We ran r2SCAN+rVV10 on Ta₄Cr intermetallic (space group R3̄m) and found that its average volume per atom is 16.6 Å³/atom.

We ran r2SCAN on cesium indium bromide (CsInBr₂) (space group R3̄m) (+0.75% equibiaxial strain in (0001)) and found that its average volume per atom is 42.5 Å³/atom.

We ran MACE-MPA-0 (machine-learned potential) on yttrium scandium indium nitride (YScIn₂N₄) (space group P4mm) and found that its average volume per atom is 13.2 Å³/atom.

We ran LDA on hafnium tantalum silicide (HfTaSi) (space group Ima2) and found that its average volume per atom is 16.5 Å³/atom.

We ran r2SCAN+D3(BJ) on lutetium copper oxide (LuCuO₂) (space group P6₃/mmc) and found that its average volume per atom is 14.3 Å³/atom.

We ran mBEEF on HfAgGa intermetallic (space group P6̄m2) and found that its average volume per atom is 17.4 Å³/atom.

We ran r2SCAN on La2AlGe (space group C2) and found that its average volume per atom is 28.1 Å³/atom.

We ran r2SCAN on potassium lithium magnesium selenide (KLiMgSe₂) (space group I4̄m2) and found that its average volume per atom is 25.0 Å³/atom.